Computed values

HfZr4SiN2 (space group P-6m2, #187)
functional: r²SCAN
elastic constant C33: 290.7 GPa
elastic constant C44: 68.37 GPa
Poisson's ratio (Hill average): 0.296
longitudinal speed of sound in a polycrystal: 5.800 km/s
transverse speed of sound in a polycrystal: 3.119 km/s
elastic Debye temperature: 405.9 K